First-principles data

InGeSiAs (space group I212121)
functional: DD-r²SCANH with spin-orbit coupling
calculated band gap: 0.8 eV

orthorhombic BaTa2S4 (space group Pbcm)
functional: DFT-HSE06
calculated band gap: 1.0 eV

monoclinic K5AgPb3I12 (space group Pm)
functional: HSEsol
calculated band gap: 3.6 eV

orthorhombic Ac3BSe6 (space group Cmc21)
functional: DFT-HSE06
calculated band gap: 2.5 eV